DFT results

When the In_Hf–Hᵢ center in monoclinic HfO₂ [P2₁/c] (charge 0, atom: In with 7 O at 2.09 to 2.38 Å, part of the defect) is calculated with r2SCAN ΔSCF (remark: such values missed their lab check, which had only other elements), the In 3d core-level binding energy shift relative to substitutional In on the Hf site in charge state -1 is 0.40 eV, the initial-state component of the In 3d XPS chemical shift, referenced to indium substituting for hafnium in the -1 charge state is 0.38 eV and the core-hole screening contribution to the In 3d binding-energy shift with respect to substitutional In_Hf with charge -1 is 0.02 eV. We ran r2SCAN with spin–orbit coupling on Ni₄YP₂ [P4₂/mnm] (r2SCAN-relaxed structure) and found that its ρλ along the a axis at constant λ is 20.3 ×10⁻¹⁶ Ω m², its c-axis ρ₀λ figure of merit in the constant-mean-free-path approximation is 13.0 ×10⁻¹⁶ Ω m² and its ρ_0λ from the directionally averaged conductivity in the constant-mean-free-path approximation is 17.1 ×10⁻¹⁶ Ω m².